DFT results

Calculations on orthorhombic W<sub>3</sub>VSe<sub>4</sub>Te<sub>4</sub> in Pmm2, #25 with r2SCAN yield a calculated band gap of 0.00 eV.

With rev-vdW-DF2, we obtain for monoclinic K<sub>3</sub>LuBr<sub>6</sub> in C2/m, #12 a volume of 36.4 Å³/atom.

With PET-MAD-S 1.6 (machine-learned potential), we obtain for trigonal Ga<sub>2</sub>Al<sub>2</sub>AsSb<sub>3</sub> in P3m1, #156 (-1% biaxial strain in the (11-20) plane) an energy relative to the unstrained cell of 1.921 meV/atom and a mean in-plane stress, positive in tension of -1.130 GPa.

With PET-MAD-S 1.6 (machine-learned potential), we obtain for V6PtAl in Pm-3 a volume of 13.7 Å³/atom.

Calculations on zinc-blende cobalt mononitride (-4.5% uniaxial strain along [110], other dimensions held) with HSE06 yield a lowest optical phonon at the zone centre (negative if imaginary) of 705.8 cm⁻¹.

With HSEsol, we obtain for cubic TiRuCoGa in F-43m, #216 (remark: doubtful) a calculated band gap of 0.41 eV.

Calculations on monoclinic Au<sub>2</sub>SiS<sub>3</sub> in Cc, #9 with PET-MAD-S 1.6 (machine-learned potential) yield a bulk modulus of 20 GPa.

With HSE06, we obtain for Ba2SrCl6 in P-62m a calculated band gap of 5.74 eV.

With LDA, we obtain for rhombohedral BeHg<sub>3</sub>TeS<sub>3</sub> in R3m, #160 (-1.6% uniaxial strain along [1-100]) an energy relative to the unstrained cell of 1.087 meV/atom and a uniaxial stress, positive in tension of -0.815 GPa.

With r2SCAN+D3(BJ), we obtain for orthorhombic ordered Zr<sub>0.5</sub>Ti<sub>0.5</sub>N in Pmma, #51 a calculated band gap of 0.00 eV.

Calculations on trigonal Hg<sub>6</sub>S<sub>3</sub>Se<sub>2</sub>Te in P3m1, #156 with HISS yield a volume of 28.0 Å³/atom.

Calculations on orthorhombic aluminum monoxide in Immm, #71 with r2SCANh yield a calculated band gap of 2.79 eV.

Calculations on monoclinic Ir<sub>2</sub>RhTe<sub>3</sub>S<sub>6</sub> in C2/m, #12 with PET-OMAD-S (machine-learned potential) yield a bulk modulus of 96 GPa.

Calculations on trigonal ordered ZrS<sub>1.25</sub>Te<sub>0.75</sub> in P3m1, #156 with rVV10 yield a volume of 26.3 Å³/atom.

When unstrained ZnSe (F-43m) is measured, the static permittivity is 9.2 (300 K). Calculations on zinc-blende ZnSe in F-43m (-3% uniaxial strain along [001]) with r2SCAN yield a static dielectric constant of 9.4.

With GAM, we obtain for tetragonal TaNi<sub>2</sub>Al<sub>3</sub> in P4/mmm, #123 a density of states within about 0.2 eV of the Fermi level of 0.388 states/eV per atom, a shear modulus (Hill average) of 95.04 GPa, a Young's modulus (Hill average) of 238.0 GPa, an elastic constant C11 of 282.4 GPa, an elastic constant C12 of 77.38 GPa and an elastic constant C13 of 128.8 GPa.

With r2SCAN, we obtain for monoclinic CdZn<sub>3</sub>SSe<sub>3</sub> in Cm, #8 an electron effective mass of 0.13 m_e.

Calculations on NiHfZrSi3 in #38 (using the ZrTiNiSi3 cell parameters) with PET-OMat-S (machine-learned potential) yield a lowest optical phonon at the zone centre (negative if imaginary) of 136.9 cm⁻¹.

With PET-OMat-S (machine-learned potential), we obtain for orthorhombic Ti<sub>4</sub>Pt<sub>3</sub>Cu in Pmmm, #47 a shear modulus (Hill average) of 56.80 GPa, a Young's modulus (Hill average) of 153.3 GPa, a Poisson's ratio (Hill average) of 0.350, a longitudinal speed of sound in a polycrystal of 4.631 km/s, a transverse speed of sound in a polycrystal of 2.227 km/s and an elastic Debye temperature of 300.7 K.

Calculations on orthorhombic TaNb<sub>3</sub>CN in Imm2, #44 with r2SCAN+SOC yield a formation energy of -0.71 eV/atom.

With r2SCAN+D3(BJ), we obtain for trigonal Re$_{4}$S$_{3}$Se$_{5}$ in P3m1, No. 156 (remark: doubtful: a missing or small moment may come from starting with too little spin, or none) a density of states within about 0.4 eV of the Fermi level of 0.876 states/eV per atom.

With PBEsol, we obtain for tetragonal IrCu<sub>2</sub>Ga in P4/mmm, #123 a bulk modulus of 206 GPa.

With mBEEF, we obtain for orthorhombic TaTiGe<sub>2</sub>Si<sub>2</sub> in Amm2, #38 a volume of 14.9 Å³/atom.

Calculations on orthorhombic CaIrAu in Imma, #74 with PET-OMAD-S (machine-learned potential) yield a formation energy of -0.47 eV/atom.